Task: estimate the RPBE on rescaled r2SCAN geometries result for migration of the C interstitial in TaN (space group P-62m) (in its equilibrium configuration C kicks out a host N atom and occupies its site) (remark: not checked against measurements; the lowest interstitial has a host atom off its site, which may take a high barrier to reach; in the undisturbed crystal it would dissolve less, bind to vacancies much more strongly and perhaps move faster; a lower path may have been missed; reaching this path from the most stable site may cost more).
Answer: classical migration barrier in the [001] direction (no zero-point correction) 4.38 eV and E_m along [001] (incl. r2SCAN ZPE) 4.38 eV

Q: What does r2SCAN+rVV10 on rescaled r2SCAN geometries give for migration of the Ar interstitial in RuO2 (space group P42/mnm) (remark: not checked against measurements; run without spin, though r2SCAN would give the crystal moments; the small cell strains the interstitial, raising its energy; reaching this path from the most stable site may cost more)?
A: The classical migration barrier in the [001] direction (no zero-point correction) is 0.51 eV and the E_m along [001] (incl. r2SCAN ZPE) is 0.49 eV.